Calculated properties

r²SCAN+rVV10 run on amorphous HfO2 with 6.7 OH/nm², reaction O-H* + GaCl3 → O-GaCl2* + HCl at a full inhibitor layer of (dimethylamino)trimethylsilane (bound by SiMe3(NMe2) + H* → SiC3H9* + C2H7N; 2.5 per nm²), 1.19 nm² cell (remark: not checked against measurements; one patch of a glass that a learned potential made) finished: reaction energy to the fully separated products, referenced to the separated reactants = -0.57 eV
optB88-vdW//r²SCAN+rVV10 run on bare (111) face of copper, reaction [C2H3O2]* + HfCp2Me2 → Me* + [C2H3O2]Hf(C5H5)2Me* (HfCp2Me2 = bis(cyclopentadienyl)dimethylhafnium) at a full inhibitor layer of acetic acid (bound by AcOH → C2H3O2* + ½ H2; 6.7 per nm²), 1.48 nm² cell (remark: not checked against measurements; a product has no bond to the surface, and might desorb) finished: reaction energy from the separated reactants to the adsorbed products = -0.79 eV
r²SCAN+rVV10 run on bare TiN(100), reaction Ru(tmm)(CO)3 → Ru(tmm)(CO)2* + CO* (Ru(tmm)(CO)3 = tricarbonyl(trimethylenemethane)ruthenium) at a full inhibitor layer of diethyl sulfide (bound by Et2S → C2H5S* + C2H5*; 2.2 per nm²), 1.78 nm² cell (remark: not checked against measurements; other bonds change too) finished: reaction energy from the separated reactants to the adsorbed products = 0.04 eV
r²SCAN+rVV10 run on bare Ru(0001), reaction [C3H3N2]* + Ru(tmm)(CO)3 → [C3H3N2]Ru(tmm)(CO)2* + CO (Ru(tmm)(CO)3 = tricarbonyl(trimethylenemethane)ruthenium) at a full inhibitor layer of imidazole (bound by imidazole → C3H3N2* + ½ H2; 4.4 per nm²), 1.57 nm² cell (remark: not checked against measurements) finished: reaction energy from the separated reactants to the adsorbed products = 0.20 eV